Computed values

Compound	Symmetry	System	Theory	Remark	Computed electronic band gap [eV]	expt.
PtCa₃O₄	I4/mmm, tetragonal	-	HSE06	doubtful: two programs disagree under PBEsol	3.3	-
ZnAgAuZr	Imm2, orthorhombic	-	PBEsol	-	0.0	-
Ga₂InP₃	Cmc2₁, orthorhombic	-2.4% (100) biaxial strain	LDA	-	0.9	-
BaS	R3m, rhombohedral	in the unit cell of SrS	sX-LDA	-	2.5	unstrained BaS (rock salt, Fm-3m): band gap 3.8 eV (indirect)
AlInCu₂Au₂Ti₂	P4̄m2, tetragonal	-	rVV10	-	0.0	-
IrPtLaP₂	I4̄m2, tetragonal	-	HSE06	-	0.0	-
Sn₂BaTe₃	P3̄m1, trigonal	-	HSE06	-	1.1	-
Ni₂SrBaO₆	Fm3̄m, cubic	-	rev-vdW-DF2+SOC	-	0.0	-